{"formula": "sapphire (aluminium oxide)", "case": "pair made of an O monovacancy and N incorporated on the O sublattice (V_O–N_O), charge +3, C2 symmetry", "xc": "HSE06 at r²SCAN's lattice", "N-O bond distance at the defect site [Å]": 1.519}
{"formula": "TiN(111), with a full layer of NH in the places of the next N", "case": "surface N atom (bonded to 3 Ti, and to Ti of the adsorbate; 0.1 Å above the adsorbate-free surface's top heavy atom) beside the adsorbed product of the step N-H* + Ti(OiPr)4 → N-Ti(OiPr)3* + iPrOH, coverage 1.08 per nm²", "xc": "r²SCAN on r²SCAN+rVV10 geometries", "remark": "an idealized termination; the product may have lower forms; the hole is probably overscreened in this small cell", "Q_Bader of N (final state, incl. core-hole charge) [e]": -1.34}
{"formula": "hydroxylated (101) face of α-cristobalite SiO₂ with 4.9 OH nm⁻² present as single silanols", "case": "gain peak (mostly the O-H stretch of weakly hydrogen-bonded OH bonded to Si) in the infrared difference spectrum (after less before, reacting groups only, field normal to the surface, 20 cm-1 line width) of the step O-HfCl3* + MeNH2 → O-HfCl2(NHMe)* + HCl (earlier: HfCl4 binds at O-H and loses Cl as HCl), 1.6 nm² cell", "xc": "r²SCAN+rVV10", "remark": "such values missed their lab check in r2SCAN+rVV10; the product may have lower forms", "harmonic frequency ω [cm-1]": 3796}
{"formula": "amorphous indium-zinc oxide (1:2 In:Zn)", "case": "O atom (bonded to 4 Zn at 1.92 to 2.04 Å), defect-free, quenched sample 6", "xc": "HSE06 on r²SCAN geometries", "remark": "such values missed their lab check; a learned potential made the glass", "electric quadrupole coupling constant C_Q of the O-17 nucleus [MHz]": 4.83}
{"formula": "(111) face of Ge with one Ge–H bond per top-layer atom", "case": "ordered monolayer of the alkene C10H20 (Ge-H* + R-CH=CH2 → Ge-CH2CH2R*, R = octyl), 4.81 molecules per nm², 2 per cell", "xc": "optB88-vdW on rev-vdW-DF2 geometries", "remark": "this kind of calculation missed its lab check; such changes were mostly too negative", "work function shift ΔΦ on coating (vacuum-level step, excluding band bending) [eV]": -0.89}
{"formula": "BP (F-43m) at 6.25% Sn occupancy of the B site (2.7×10²¹ Sn atoms per cm³)", "case": "periodic array of neutral dopants, at the undoped r2SCAN lattice, no spin-orbit coupling", "xc": "HSE06 on r²SCAN geometries", "remark": "this method missed its lab check", "electron optical effective mass [m_0]": 0.430, "intraband plasma frequency [eV]": 2.93}
{"formula": "platinum", "sg": "Fm3̄m", "case": "bound vacancy–bromine pair, vacancies in equilibrium, under 1 bar each of HBr and H2, if no compound forms", "xc": "r²SCAN+rVV10 on rescaled r²SCAN geometries", "remark": "not checked against measurements; run without spin, though r2SCAN would give the crystal moments", "common logarithm of the equilibrium Br-to-host atom ratio in solid solution at 100 °C": -48.0, "common logarithm of the equilibrium Br-to-host atom ratio in solid solution at 400 °C": -28.2, "common logarithm of the equilibrium Br-to-host atom ratio in solid solution at 800 °C": -19.0}
{"formula": "a-SiC:H with 42 at.% H (modeled as Si₄₀C₄₄H₆₀)", "case": "reaction Si-C + CH3OH → Si-OCH3 + H-C of one molecule with one Si-C bond, mean over 3 typical bonds", "xc": "rev-vdW-DF2 on r²SCAN+rVV10 geometries", "remark": "barely checked against measurements; the glass is a bond-switching model; probably about 0.2 eV too low, to judge by coupled cluster on molecules; at some sites a higher saddle may lie on the way", "ΔE‡ (relative to the separated gas molecule and glass) [eV]": 2.97, "activation energy E_a from the lowest-energy pre-reaction state at the bond [eV]": 2.67}
{"formula": "rutile SnO2", "sg": "P42/mnm", "case": "Re on Sn's site, net spin 1 μB at charge +2 and 2 μB at charge +1", "xc": "DD-r²SCAN", "double donor level (+2/+1) above E_v [eV]": 2.12, "double donor level (+2/+1) below E_c [eV]": 1.87}
{"formula": "the gas-phase addition RuOF4 + NH3 → Ru(NH2)(OH)F4", "xc": "ωB97X-D3(BJ)", "remark": "spin-contaminated", "zero-point vibrational energy contribution to the heat of reaction [kJ/mol]": -3.1}
{"formula": "Rh(hfac)(CO)2 adsorbed on Rh(211) precovered with 5.6 O per nm²", "case": "1.78 nm² cell, hfac: hexafluoroacetylacetonate", "xc": "rev-vdW-DF2", "longest C–F bond in the adsorbed species [Å]": 1.36}
{"formula": "amorphous 3:2:1 indium-gallium-zinc oxide", "case": "O atom (neighbours Ga at 1.85 Å (which has 4 O), In at 2.19 Å (6 O), In at 2.22 Å (4 O); 3.24 Å from the defect) at an O vacancy (charge 0; the missing O was bonded to 3 In and 1 Zn; nearest metals In at 1.9 Å, Zn at 1.9 Å, In at 2.1 Å, In at 3.2 Å and Zn at 3.5 Å)", "xc": "r²SCAN with half a core hole", "remark": "such values missed their lab check; a learned potential made the glass; it may ionize in a larger cell", "shift in the O K-edge absorption threshold with respect to the same atom without the defect [eV]": -0.30, "centre-of-gravity shift of the O K-edge absorption spectrum with respect to the same atom in the defect-free cell [eV]": -0.07}
{"formula": "zinc(II) sulfide", "sg": "F4̄3m", "case": "in tension along [111], other stresses relaxed", "xc": "DFT-r2SCAN", "E_strain at tensile strain ε = 13.8% [meV atom⁻¹]": 126.3, "E_strain at tensile strain ε = 15% [meV atom⁻¹]": 145.4, "E_strain at tensile strain ε = 17.5% [meV atom⁻¹]": 180.6}
{"formula": "surface reaction CH₃CH(CH₃)OH_ads → CH₃C(CH₃)OH_ads + H_ads on Ru(0001) with 2.9 × 10¹⁴ cm⁻² of preadsorbed PF₃", "case": "1.02 nm² cell", "xc": "harmonic transition-state theory on r²SCAN+rVV10//rev-vdW-DF2", "remark": "the same calculation in rev-vdW-DF2 missed its lab check on clean surfaces' barriers; may be too fast, as any rise to the separated fragments isn't counted", "log10 of the forward rate constant in s⁻¹ at 200 °C": 5.3, "log10 of the forward rate constant in s⁻¹ at 300 °C": 6.5, "log10 of the forward rate constant in s⁻¹ at 400 °C": 7.4}
{"formula": "Cl_O in amorphous In-Zn oxide (In:Zn = 2:1)", "case": "at an O site originally bonded to Zn at 1.87 Å, In at 2.04 Å, Zn at 2.05 Å, Fermi level at the conduction band minimum, against ½Cl2 and ½O2", "xc": "HISS", "remark": "a learned potential made the glass; not checked against measurements; one site in one model; includes a lasting rearrangement of the glass", "E^f (q = +1) [eV]": 0.55}
{"formula": "reaction Ni(iPr-amd)2(g) + 5 Al(CH3CH(CH2)CH3)3(g) → NiAl3(s) + 2 Al(CH3CH(CH2)CH3)2(iPr-amd)(g) + 11 CH3C(CH2)CH3(g) + 11/2 H2(g)", "case": "iPr-amd: N,N'-diisopropylacetamidinate", "xc": "optB88-vdW//rev-vdW-DF2", "remark": "this method missed its lab check, putting depositions too far uphill", "E_elec(products) − E_elec(reactants) [eV]": 1.91, "Gibbs free energy change at 200 °C for gaseous reactants and products each at 1 bar [eV]": -8.25, "Gibbs free energy change at 300 °C for gaseous reactants and products each at 1 bar [eV]": -10.04, "Gibbs free energy change at 400 °C for gaseous reactants and products each at 1 bar [eV]": -11.83}